Simulation summary

With BEEF-vdW, we obtain for CuAu-ordered CuInS2 (space group P-4m2) (+1% isotropic strain within the (100) plane) an E_strain of 1.375 meV per atom and a mean biaxial stress (tension positive) of 1.071 GPa.

Calculations on AlP (space group P42/mnm) (-3% uniaxial strain along [001]) with DFT-PBEsol yield an E_strain of 7.727 meV per atom and a uniaxial stress (+ tensile, − compressive) of -3.833 GPa.

Calculations on Cs2Y2S3Te (space group P3m1) ((0001) in-plane biaxial strain of -4.5%, no out-of-plane cell relaxation) with SCAN yield an E_strain of 44.49 meV per atom and a mean biaxial stress (tension positive) of -5.329 GPa.

Calculations on Ca2MgPAs (space group Cmc2_1) ((010) in-plane biaxial strain of +2.4%, no out-of-plane cell relaxation) with DFT-PBEsol yield an E_strain of 9.939 meV per atom and a mean biaxial stress (tension positive) of 2.636 GPa.

With PET-OMAD-S (machine-learned potential), we obtain for PtAu4 (space group I4/m) (-1.5% isotropic strain within the (100) plane) an E_strain of 2.544 meV per atom and a mean biaxial stress (tension positive) of -1.785 GPa.

Calculations on CuBC4N4 (space group P-43m) (+1.2% isotropic strain within the (111) plane) with DFT-r2SCAN yield an E_strain of 0.778 meV per atom and a mean biaxial stress (tension positive) of 0.713 GPa.

With PET-OMat-S (machine-learned potential), we obtain for Nb3Rh (space group Pm-3n) (+0.5% [110] uniaxial strain) an E_strain of 0.298 meV per atom and a uniaxial stress (+ tensile, − compressive) of 1.090 GPa.

Calculations on zinc-blende InP (space group F-43m) (+2.4% uniaxial strain along [110], other dimensions held) with PET-MAD-S 1.6 (machine-learned potential) yield an E_strain of 4.788 meV per atom and a uniaxial stress (+ tensile, − compressive) of 2.520 GPa.

Calculations on ZrSHCl (space group R3m) (+2.4% [1-100] uniaxial strain) with r2SCAN+D3(BJ) yield an E_strain of 4.765 meV per atom and a uniaxial stress (+ tensile, − compressive) of 3.684 GPa.

With PBEsol+D3(BJ), we obtain for AgLi2LaP2 (space group P-3m1) (+1.5% [0001] uniaxial strain) an E_strain of 1.694 meV per atom and a uniaxial stress (+ tensile, − compressive) of 2.086 GPa.

With DFT-PBEsol, we obtain for CsLiGeF6 (space group P312) (+1.5% biaxial strain in the (0001) plane) an E_strain of 1.134 meV per atom and a mean biaxial stress (tension positive) of 0.702 GPa.

Calculations on Ga4AlP3As2 (space group R3m) (-1.5% isotropic strain within the (10-10) plane) with GFN1-xTB (tight binding) yield an E_strain of 4.101 meV per atom and a mean biaxial stress (tension positive) of -1.979 GPa.

With CHGNet 0.3.0 (machine-learned potential), we obtain for CrB-type YSi (uniaxial strain ∥ [010]: -4.5%, transverse dimensions constant) an E_strain of 17.41 meV per atom and a uniaxial stress (+ tensile, − compressive) of -6.360 GPa.

With DFT-PBEsol, we obtain for ScAlN2 (space group R-3m) (-2.4% uniaxial strain along [11-20]) an E_strain of 7.701 meV per atom and a uniaxial stress (+ tensile, − compressive) of -10.61 GPa.

With GFN1-xTB (tight binding), we obtain for β-Ga2O3 (+1% isotropic strain within the (001) plane) an E_strain of 1.793 meV per atom and a mean biaxial stress (tension positive) of 2.478 GPa.

With DFT-HSE06, we obtain for Zn2Ga2O5 (space group R3m) ((10-10) in-plane biaxial strain of +3%, no out-of-plane cell relaxation) (remark: doubtful: two programs disagree under PBEsol) an E_strain of 22.63 meV per atom.

With PET-OMAD-S (machine-learned potential), we obtain for GaAl2NP2 (space group P3m1) (+1% isotropic strain within the (0001) plane) an E_strain of 2.006 meV per atom and a mean biaxial stress (tension positive) of 1.880 GPa.

Calculations on Ga3AlN4 (space group I-42m) (-4.5% [001] uniaxial strain) with GFN1-xTB (tight binding) yield an E_strain of 7.943 meV per atom and a uniaxial stress (+ tensile, − compressive) of -4.294 GPa.

With rev-vdW-DF2, we obtain for antiperovskite Ca3SnO (space group Pm-3m) (-0.75% biaxial strain in the (111) plane) an E_strain of 1.140 meV per atom and a mean biaxial stress (tension positive) of -1.099 GPa.

Calculations on rhombohedral alite (Ca3SiO5) (+0.5% [0001] uniaxial strain) with DFT-PBEsol yield an E_strain of 0.148 meV per atom and a uniaxial stress (+ tensile, − compressive) of 0.705 GPa.

Calculations on GaAlP2 (space group P-4m2) (-0.5% biaxial strain in the (001) plane) with DFT-r2SCAN yield an E_strain of 0.499 meV per atom and a mean biaxial stress (tension positive) of -0.746 GPa.

With CHGNet 0.3.0 (machine-learned potential), we obtain for NbPt3 (space group Pm-3m) (-0.5% isotropic strain within the (001) plane) an E_strain of 0.245 meV per atom and a mean biaxial stress (tension positive) of -0.450 GPa.

Calculations on CaLaRu2Sn2 (space group P4mm) (+4.5% isotropic strain within the (001) plane) with MACE-MPA-0 (machine-learned potential) yield an E_strain of 39.05 meV per atom and a mean biaxial stress (tension positive) of 5.470 GPa.

Calculations on Cd4SSe3 (space group R3m) (-1% isotropic strain within the (0001) plane) with DFT-PBEsol yield an E_strain of 1.517 meV per atom and a mean biaxial stress (tension positive) of -0.897 GPa.

With MEAM (force field), we obtain for Cu3Au-type MnNi3 (uniaxial strain ∥ [001]: +2%, transverse dimensions constant) an E_strain of 3.244 meV per atom and a uniaxial stress (+ tensile, − compressive) of 4.527 GPa.

Calculations on MgCd2ZnSO3 (space group Pm) (+1.6% [010] uniaxial strain) with r2SCAN+rVV10 yield an E_strain of 0.993 meV per atom and a uniaxial stress (+ tensile, − compressive) of 1.275 GPa.

Calculations on Al3PAsSb (space group P3m1) (+2.4% isotropic strain within the (11-20) plane) with PET-OMat-S (machine-learned potential) yield an E_strain of 11.40 meV per atom and a mean biaxial stress (tension positive) of 3.003 GPa.

With GFN1-xTB (tight binding), we obtain for Ga3AlP4 (space group R3m) (-0.8% [0001] uniaxial strain) an E_strain of 0.540 meV per atom and a uniaxial stress (+ tensile, − compressive) of -0.959 GPa.

With PET-MAD-S 1.6 (machine-learned potential), we obtain for Si-III (-0.5% isotropic strain within the (111) plane) an E_strain of 0.505 meV per atom and a mean biaxial stress (tension positive) of -0.917 GPa.

With DFT-PBEsol, we obtain for L12-ordered Au3Cu (+1% isotropic strain within the (110) plane) an E_strain of 1.251 meV per atom and a mean biaxial stress (tension positive) of 1.746 GPa.

With PBEsol+U, we obtain for NaZn2GaO4 (space group I-42m) (+2% biaxial strain in the (110) plane) an E_strain of 4.731 meV per atom and a mean biaxial stress (tension positive) of 3.495 GPa.

With r2SCAN+D3(BJ), we obtain for Sn3ZnO4 (space group Amm2) (-2% biaxial strain in the (001) plane) an E_strain of 8.249 meV per atom and a mean biaxial stress (tension positive) of -3.987 GPa.